Simulation summary

Calculations on thermal ALD of CuAl2 on Al/Cu-terminated θ-CuAl2(101) from Cu(P(CH3)3)Cp, then Al(N(CH3)2)3, then H2 (doses: 10 Pa for 2 s then 100 Pa for 10 s then 100 Pa for 10 s, with 5 s purges) with a mean-field microkinetic model on r2SCAN+rVV10//rev-vdW-DF2 (worse than guessing on published processes) (remark: this model missed its lab check; the precursor already loosens a ligand as it lands; the model has no sink for the precursor's carbon, so any that stays limits growth; saturation is unsure, as dense layers rebuild the surface; unlimited, CVD-like growth from an endless supply of gas, off the film's composition, with solid C favoured; the amount may depend on the film's assumed reach; the co-reactant alone keeps depositing its own metal) yield a net Al growth per cycle (400 °C) of 1900 atoms/nm² and a net Cu growth per cycle (400 °C) of 38 atoms/nm².